{"compound": "loss of H⁻ from gaseous WH₂⁻ to give WH", "method": "ωB97M-V//ωB97X-D3(BJ)", "remark": "not checked against measurements", "energy change on dissociation at 0 K [eV]": 2.89}
{"compound": "gas-phase dissociation MoCp2Cl2⁺ → MoCpCl2⁺ + Cp", "method": "ωB97M-V//ωB97X-D3(BJ)", "remark": "not checked against measurements", "energy change on dissociation at 0 K [eV]": 3.23}
{"compound": "gas-phase dissociation Ir(hfac)⁺ → Ir⁺ + hfac", "system": "hfac: hexafluoroacetylacetonato", "method": "ωB97M-V//ωB97X-D3(BJ)", "remark": "not checked against measurements; includes a large, rough spin-orbit shift; a ground state's spin is unsure", "energy change on dissociation at 0 K [eV]": 4.41}
{"compound": "gas-phase dissociation InMe3(NH3)⁺ → InMe3⁺ + NH3", "method": "ωB97M-V//ωB97X-D3(BJ)", "remark": "not checked against measurements", "energy change on dissociation at 0 K [eV]": 1.21}
{"compound": "gas-phase dissociation Me-amd⁻ → CH3NCCH3⁻ + NMe", "system": "parent molecule: the neutral radical of the N,N'-dimethylacetamidinato ligand", "method": "ωB97M-V//ωB97X-D3(BJ)", "remark": "not checked against measurements", "energy change on dissociation at 0 K [eV]": 4.52}
{"compound": "loss of H⁻ from gaseous MoHCl₂⁻ to give MoCl₂", "method": "ωB97M-V//ωB97X-D3(BJ)", "remark": "not checked against measurements", "energy change on dissociation at 0 K [eV]": 4.16}
{"compound": "gas-phase dissociation AlMe3(SMe2)⁻ (in loosely held pieces) → AlMe2(SMe2) + CH3⁻", "method": "ωB97M-V//ωB97X-D3(BJ)", "remark": "not checked against measurements", "energy change on dissociation at 0 K [eV]": 3.98}
{"compound": "gas-phase dissociation Zn(O2CH)⁺ → Zn + O2CH⁺ (rearranged)", "method": "ωB97M-V//ωB97X-D3(BJ)", "remark": "not checked against measurements", "energy change on dissociation at 0 K [eV]": 1.36}
{"compound": "gas-phase fragmentation of PCl₂(NCO)⁺ to Cl⁺ and neutral PCl(NCO)", "method": "ωB97M-V//ωB97X-D3(BJ)", "remark": "not checked against measurements", "energy change on dissociation at 0 K [eV]": 6.78}
{"compound": "reaction HfClBr₂⁺(g) → HfClBr⁺(g) + Br(g)", "method": "ωB97M-V//ωB97X-D3(BJ)", "remark": "not checked against measurements", "energy change on dissociation at 0 K [eV]": 4.22}
{"compound": "gas-phase dissociation SnMe3(OH)⁻ → SnMe2(OH)⁻ + CH3", "method": "ωB97M-V//ωB97X-D3(BJ)", "remark": "not checked against measurements; the ion is at best metastable", "energy change on dissociation at 0 K [eV]": 0.66}
{"compound": "gas-phase dissociation RuH2(PF3)4⁺ → RuH2(PF3)3⁺ (rearranged) + PF3", "method": "ωB97M-V//ωB97X-D3(BJ)", "remark": "not checked against measurements", "energy change on dissociation at 0 K [eV]": 0.91}
{"compound": "gas-phase dissociation Ru(Me-amd)2(CO)⁺ → Ru(Me-amd)(CO) + Me-amd⁺ (rearranged)", "system": "Me-amd: N,N'-dimethylacetamidinato", "method": "ωB97M-V//ωB97X-D3(BJ)", "remark": "not checked against measurements", "energy change on dissociation at 0 K [eV]": 5.27}
{"compound": "reaction SeO₂(OH)₂⁺(g) → SeO(OH)₂⁺(g) + O(g)", "method": "ωB97M-V//ωB97X-D3(BJ)", "remark": "not checked against measurements; unsure, as CCSD(T) disagrees", "energy change on dissociation at 0 K [eV]": 1.58}
{"compound": "gas-phase dissociation Si(vinyl)2⁻ → Si(vinyl)⁻ + C2H3", "method": "ωB97M-V//ωB97X-D3(BJ)", "remark": "not checked against measurements", "energy change on dissociation at 0 K [eV]": 3.59}
{"compound": "the gas-phase dissociation WMe5⁻ → WMe4⁻ + CH3", "method": "ωB97M-V//ωB97X-D3(BJ)", "remark": "not checked against measurements", "energy change on dissociation at 0 K [eV]": 2.58}
{"compound": "gas-phase unimolecular decomposition of the SiH(NH₂)₃ cation to the SiH(NH₂)₂ cation and neutral NH₂", "method": "ωB97M-V//ωB97X-D3(BJ)", "remark": "not checked against measurements", "energy change on dissociation at 0 K [eV]": 1.77}
{"compound": "the gas-phase dissociation RuF(OH)⁺ → RuF⁺ + OH", "method": "ωB97M-V//ωB97X-D3(BJ)", "remark": "not checked against measurements; a ground state's spin is unsure", "energy change on dissociation at 0 K [eV]": 2.79}
{"compound": "loss of Br⁻ from gaseous AsBr₃⁻ to give AsBr₂", "method": "ωB97M-V//ωB97X-D3(BJ)", "remark": "not checked against measurements", "energy change on dissociation at 0 K [eV]": 1.22}
{"compound": "WF₂⁻ formation by gas-phase elimination of atomic F from WF₃⁻", "method": "ωB97M-V//ωB97X-D3(BJ)", "remark": "not checked against measurements; a ground state's spin is unsure", "energy change on dissociation at 0 K [eV]": 5.41}
{"compound": "gas-phase dissociation SiF2(NEtMe)⁺ → SiF(NEtMe) + F⁺", "method": "ωB97M-V//ωB97X-D3(BJ)", "remark": "not checked against measurements", "energy change on dissociation at 0 K [eV]": 14.83}
{"compound": "gas-phase fragmentation of RuO₂Br₂⁺ to Br⁺ and neutral RuO₂Br", "method": "ωB97M-V//ωB97X-D3(BJ)", "remark": "not checked against measurements", "energy change on dissociation at 0 K [eV]": 3.35}
{"compound": "MoOCl(NH₂)⁻ formation by gas-phase elimination of atomic O from MoO₂Cl(NH₂)⁻", "method": "ωB97M-V//ωB97X-D3(BJ)", "remark": "not checked against measurements; unsure, as CCSD(T) disagrees; a structure keeps a stray imaginary mode", "energy change on dissociation at 0 K [eV]": 6.59}
{"compound": "the gas-phase dissociation In(SiCl3)Cl2⁺ → InCl2⁺ + SiCl3", "method": "ωB97M-V//ωB97X-D3(BJ)", "remark": "not checked against measurements", "energy change on dissociation at 0 K [eV]": 1.05}
{"compound": "gas-phase dissociation RuCpMe⁺ → RuMe + Cp⁺", "method": "ωB97M-V//ωB97X-D3(BJ)", "remark": "not checked against measurements; unsure, as CCSD(T) disagrees", "energy change on dissociation at 0 K [eV]": 5.27}
{"compound": "the gas-phase dissociation AlCl2(NCO)⁺ → AlCl(NCO) + Cl⁺", "method": "ωB97M-V//ωB97X-D3(BJ)", "remark": "not checked against measurements", "energy change on dissociation at 0 K [eV]": 7.10}
{"compound": "the gas-phase dissociation WOCl2⁻ → WOCl⁻ + Cl", "method": "ωB97M-V//ωB97X-D3(BJ)", "remark": "not checked against measurements; a ground state's spin is unsure", "energy change on dissociation at 0 K [eV]": 4.73}
{"compound": "the gas-phase dissociation TiCpMe2⁺ → TiCpMe⁺ + CH3", "method": "ωB97M-V//ωB97X-D3(BJ)", "remark": "not checked against measurements", "energy change on dissociation at 0 K [eV]": 1.92}
{"compound": "the gas-phase dissociation HfCl3Br⁺ → HfCl2Br⁺ + Cl", "method": "ωB97M-V//ωB97X-D3(BJ)", "remark": "not checked against measurements", "energy change on dissociation at 0 K [eV]": 2.06}
{"compound": "the gas-phase dissociation CoCl2(OH)⁻ → CoCl(OH)⁻ + Cl", "method": "ωB97M-V//ωB97X-D3(BJ)", "remark": "not checked against measurements", "energy change on dissociation at 0 K [eV]": 3.94}
{"compound": "the gas-phase dissociation SnF4(NMe3)⁻ → SnF3(NMe3) + F⁻", "method": "ωB97M-V//ωB97X-D3(BJ)", "remark": "not checked against measurements", "energy change on dissociation at 0 K [eV]": 2.88}
{"compound": "the gas-phase dissociation SnCl4(NH3)⁻ → SnCl4⁻ + NH3", "method": "ωB97M-V//ωB97X-D3(BJ)", "remark": "not checked against measurements", "energy change on dissociation at 0 K [eV]": 0.28}